Crystal & Space group & Case & Theory & Average electron effective mass [m₀] \\
\hline
zirconium germanate (ZrGeO$_{4}$) & P$\bar{4}$m2, no. 115 & under an applied pressure of 12 GPa & LDA & 0.27 \\